| crystal | symmetry | system | theory | integrated spin magnetization in the atom's Voronoi volume [electrons] |
|---|---|---|---|---|
| diamond cubic Si | Fd-3m | Au on Si's site next to C on Si's site, charge 0, spin 1/2, about Cs symmetry, nucleus: Si with 4 Si at 2.35 to 2.38 Å, 7.63 Å from the atom with the most spin, mean of 2 alike | DD-PBE0 on HSE06 geometries | 0.017 |